Computed values

We ran HSE06 on the gallium–germanium complex (GaSi–GeSi) in alpha-quartz SiO<sub>2</sub> (charge +1, spin 1, about C1 symmetry, nucleus: O with 1 Ge at 1.83 Å and 1 Ga at 1.95 Å, with the most spin) and found that its isotropic ¹⁷O hyperfine coupling a is -24.3 MHz, its axial ¹⁷O hyperfine coupling b (A∥ = a + 2b) is -66.3 MHz, its quadrupole coupling eQVzz/h of ¹⁷O is -13.5 MHz, its field-gradient asymmetry η is 0.66, its net spin on the atom (in its Voronoi cell) is 0.899 electrons and its net s spin on the atom (in its PAW sphere) is 0.013 electrons.